First-principles data

CaPd4Bi2 (P42/mnm), Hf substituting for Ca, 1 in 4 by r²SCAN => ΔE_sub 1.40 eV
Na2CdSnCl6 (R3), I substituting for Cl (site 1 of 2), 1 in 24 by PET-OMat-S (machine-learned potential) => ΔE_sub 1.10 eV
Ba4SrCa3 (P4/mmm), Na substituting for Sr, 1 in 4 by r²SCAN => ΔE_sub -0.02 eV
Ge9Si (I-4), P_Si, 1 out of 4 by GGA-PBEsol (remark: doubtful) => ΔE_sub 0.15 eV
FeF3 (I41/amd), Mn_Fe, 1 out of 8 by GGA-PBEsol => ΔE_sub -1.01 eV
Ti6NbBi (Amm2), Pb_Bi, 1 out of 4 by HSE06 (remark: doubtful: it includes the strain energy of another functional's geometry) => ΔE_sub 0.27 eV
Mg3BN3 (P4/mmm), Hg_B, 1 out of 8 by PET-OMat-S (machine-learned potential) => ΔE_sub 4.78 eV
V8Zn (I4/mmm), Mo_V (next to 12 V and 2 Zn), 1 out of 24 by HSE06 (remark: doubtful: the cells may differ in a second way, such as a distortion that only some of them made, so their differences needn't come from the stated change) => ΔE_sub -0.09 eV
KFeF3 (Pm-3m), Ba_K, 1 out of 8 by r²SCAN (remark: doubtful: the cells may be in different spin or electronic states, so their differences needn't come from the stated change) => ΔE_sub -2.48 eV
GaSe (P-6m2), Cd substituting for Se (site 2 of 2), 1 in 16 by r²SCAN (remark: doubtful: it includes the strain energy of another functional's geometry) => ΔE_sub 3.23 eV
D019 Ti3Sn (P63/mmc), In substituting for Sn, 1 in 6 by vdW-DF (remark: doubtful: it includes the strain energy of another functional's geometry) => ΔE_sub 0.53 eV
SrAuSi (P-6m2), Li substituting for Au, 1 in 8 by GGA-PBEsol => ΔE_sub 1.36 eV
In5Ga2P5As2 (Imm2), Te substituting for As (next to 4 In), 1 in 4 by r2SCAN+SOC (remark: doubtful: it includes the strain energy of another functional's geometry) => ΔE_sub 1.08 eV
BaP3 (P21/c), Sr_Ba, 1 out of 8 by HSE06 (remark: doubtful: it includes the strain energy of another functional's geometry) => ΔE_sub 0.37 eV
ζ′-Au5Sn, Re substitutional on Sn, 1/4 substitution by r2SCAN+SOC (remark: doubtful) => ΔE_sub 2.76 eV
wadsleyite (Mg2SiO4) (Imma), Na_Mg (site 1 of 3), 1 out of 8 by LDA (remark: doubtful: it includes the strain energy of another functional's geometry) => ΔE_sub 4.74 eV
Fe3Co (C2/m), Zn substituting for Fe (site 2 of 3), 1 in 24 by r²SCAN => ΔE_sub 0.50 eV
ZnAl2O4 spinel (Fd-3m), Ru_Al, 1 out of 8 by HSE06 => ΔE_sub 5.89 eV
Na2Te2O7 (Imma), Zn substituting for Na (site 1 of 2), 1 in 8 by MACE-MPA-0+D3(BJ) (machine-learned potential) => ΔE_sub 0.85 eV
A15 Nb3Sn (Pm-3n), Pd substituting for Nb, 1 in 24 by HSE06 => ΔE_sub -1.00 eV
Ru3PtAl4 (Pmmm), Ga_Al (next to 6 Al, 2 Pt and 6 Ru), 1 out of 16 by HSE06 => ΔE_sub 0.81 eV
LaNiSiN (P4/nmm), C_N, 1 out of 8 by HSE06 => ΔE_sub 2.55 eV
NbW3S3Se5 (P3m1), N_S (site 1 of 3), 1 out of 9 by r2SCAN+D3(BJ) => ΔE_sub 1.93 eV
HfTa2Cr8Al (P3m1), Zr_Ta (next to 12 Cr, 3 Hf and 1 Ta), 1 out of 6 by r2SCAN+SOC => ΔE_sub 0.57 eV
Cd2Hg2ZnS5 (F222), Al_Hg, 1 out of 6 by r²SCAN => ΔE_sub -1.48 eV
TaNbCAs (P-6m2), Bi_As (next to 6 Nb), 1 out of 8 by SevenNet-0 (machine-learned potential) => ΔE_sub 1.90 eV
Cd2Hg2SSe3 (Pm), Te_S, 1 out of 4 by r2SCAN+SOC (remark: doubtful: it includes the strain energy of another functional's geometry) => ΔE_sub 0.44 eV
rhombohedral LaAlO3, Ti_La, 1 out of 8 by WC (remark: doubtful: it includes the strain energy of another functional's geometry) => ΔE_sub 4.53 eV
Zr2Pd9Al (P4/mmm), Ta_Zr, 1 out of 4 by HSE06 => ΔE_sub 1.47 eV
rhombohedral BaBiO3, Zr_Ba, 1 out of 8 by r²SCAN => ΔE_sub -1.37 eV
TiNbAl2 (I-4m2), Ga_Al (site 1 of 2), 1 out of 18 by r²SCAN => ΔE_sub -0.06 eV
L12 AuCu3 (Pm-3m), Ag_Cu, 1 out of 24 by r²SCAN => ΔE_sub 0.33 eV